Simulation summary

CaS3Ti [Pnma]; r²SCAN+SOC (remark: The undoped crystal's own electrons and holes change the coefficient by 10 μV/K or more up to 10¹⁸ per cm³ at 600 K and up to 10¹⁹ at 900 K, and the second set's often at heavier doping and lower temperature too. Those values, of which some even have their sign reversed, hang on the gap, and on giving electrons and holes the same relaxation time. r2SCAN usually makes a gap too narrow. HSE06 gives these bands a gap of 1.00 eV); number density of carriers of each sign without doping at 300 K 6.1e+14 per cm³; number density of carriers of each sign without doping at 600 K 4.1e+17 per cm³; number density of carriers of each sign without doping at 900 K 5.6e+18 per cm³
As2CaMgSr [Cmc2_1]; HSE06+SOC; number density of carriers of each sign without doping at 900 K 3.5e+15 per cm³
ordered Ge0.25Si0.75 [P-4m2]; HSE06+SOC; number density of carriers of each sign without doping at 600 K 5.4e+15 per cm³; number density of carriers of each sign without doping at 900 K 2.2e+17 per cm³
Bi2MoO6 [Cmce]; HSE06+SOC; number density of carriers of each sign without doping at 600 K 1.3e+16 per cm³; number density of carriers of each sign without doping at 900 K 5.8e+17 per cm³
NbO10V3 [P-4m2]; r²SCAN+SOC; number density of carriers of each sign without doping at 900 K 3.9e+16 per cm³
In2Se3 [Cc]; r²SCAN+SOC (remark: The undoped crystal's own electrons and holes change the coefficient by 10 μV/K or more up to 10¹⁸ per cm³ at 900 K, and the second set's often at heavier doping and lower temperature too. Those values hang on the gap, and on giving electrons and holes the same relaxation time. r2SCAN usually makes a gap too narrow. HSE06 gives these bands a gap of 1.43 eV); number density of carriers of each sign without doping at 600 K 1.4e+15 per cm³; number density of carriers of each sign without doping at 900 K 7.8e+16 per cm³
Bi2OSe2 [Cmc2_1]; HSE06+SOC; number density of carriers of each sign without doping at 600 K 1.1e+16 per cm³; number density of carriers of each sign without doping at 900 K 3.3e+17 per cm³
GaReSi [P4/nmm]; r²SCAN+SOC (remark: The undoped crystal's own electrons and holes change the coefficient by 10 μV/K or more up to 10¹⁸ per cm³ at 300 K, up to 10¹⁹ at 600 K and up to 10²⁰ at 900 K, and the second set's often at heavier doping and lower temperature too. Those values hang on the gap, and on giving electrons and holes the same relaxation time. HSE06 gives these bands a gap of 0.63 eV); number density of carriers of each sign without doping at 300 K 1.2e+17 per cm³; number density of carriers of each sign without doping at 600 K 5.4e+18 per cm³; number density of carriers of each sign without doping at 900 K 2.5e+19 per cm³